According to DFT-r2SCAN, interstitial H near the interface of nitrided SiO2 on the polar faces of 4H-SiC (3.5 Å into the amorphous SiO2 from interface 1, the Si face, (0001), of 4H-SiC against nitrided SiO2, bonded to 1 O at charge +1, bonded to 1 Si at charge -1) (remark: one site in one model; shallow levels aren't counted; its depth differs with its charge) has a thermodynamically stable charge state with E$_{F}$ at the 4H-SiC valence band maximum of 1 e and a stable charge state at the CBM of 4H-SiC of -1 e.

According to transition-state theory on PBE0-D3(BJ) on r2SCAN+rVV10 geometries, one Kr atom in normal-density amorphous SiO$_{2}$ generated by bond switching (remark: the same calculation in r2SCAN+rVV10 missed its lab check on average over such films; the glass is a bond-switching model; uncertain by an order of magnitude or more; this model of silica is too open, and so too permeable) has a lg P at 25 °C (permeability P in mol/(m·s·Pa), dilute permeant, median over 5 cells) of -41.0, a lg P at 200 °C (permeability P in mol/(m·s·Pa), dilute permeant, median over 5 cells) of -31.2, a lg P at 400 °C (permeability P in mol/(m·s·Pa), dilute permeant, median over 5 cells) of -26.2 and a lg P at 900 °C (permeability P in mol/(m·s·Pa), dilute permeant, median over 5 cells) of -21.2.

According to RPBE//rev-vdW-DF2, the reaction Co(iPr-dad)2(g) + 3/2 Si2Cl6(g) → CoSi(s) + 2 SiCl2(g) + 2 CH3CN(g) + 3/2 C2H4(g) + 9/2 C2H2(g) + 5 HCl(g) + 2 NH3(g) (iPr-dad: 1,4-diisopropyl-1,4-diazabutadiene) (remark: this method missed its lab check, putting depositions too far uphill) has a ΔE$_{el}$ for the reaction of 16.15 eV, a ΔG at 200 °C with each gas at 1 bar of 3.66 eV, a ΔG at 300 °C with each gas at 1 bar of 1.37 eV and a ΔG at 400 °C with each gas at 1 bar of -0.92 eV.

At the r2SCAN+rVV10 level, trimethylaluminium adsorbed on clean (110) surface of molybdenum (surface cell area 1.12 nm²) (remark: a lower, reacted state exists) shows an adsorption energy of the intact molecule, negative when bound of -2.16 eV.